DFT-r2SCAN gives As2In4NP [No. 160] (uniaxial strain ε = -1% along [1-100]) a lattice constant a of 4.064 Å, a lattice constant c of 40.45 Å, a density of 5.592 g/cm³, a mean distance to the nearest neighbour of 2.434 Å, a shortest distance from P to its first shell of neighbours of 2.517 Å and a longest distance from P to its first shell of neighbours of 2.562 Å.

In the lab, unstrained TaPd3 (D022, I4/mmm) shows a = 3.88, c = 7.978 Å. DFT-r2SCAN predicts that D022 TaPd3 [I4/mmm] (+3.6% uniaxial strain along [100]) has a lattice constant c of 7.957 Å, a density of 13.55 g/cm³, a mean distance to the nearest neighbour of 2.750 Å, a shortest distance from Ta to its first shell of neighbours of 2.742 Å, a longest distance from Ta to its first shell of neighbours of 2.848 Å and a mean transverse strain of -1.285 %.